Simulation summary

Compound & Space group & Case & Functional & Remark & Suppression of the phonon thermal conductivity at 300 K [%] & Thermal resistivity increment ΔW (300 K) [m K/kW] \\
\hline
4H-SiC & P6$_{3}$mc & $\mathrm{Gd_{C}}$, 4H, C(k) site, charge state +2, 1 unpaired electron, off-center Gd, free-carrier scattering neglected, defect concentration 1×10²⁰ cm⁻³, directionally averaged & PBEsol (partly with r2SCAN force constants) + T-matrix and Boltzmann transport & the same calculation in r2SCAN missed its lab check on dopants that give free carriers; the defect's scattering is probably a little low; leaves out scattering by the defect's spin or reorientation; may not be converged in the phonon mesh; from a small supercell, whose images affect the defect strongly; rough, as its distortion may be an artifact of one k-point & 82 & 11 \\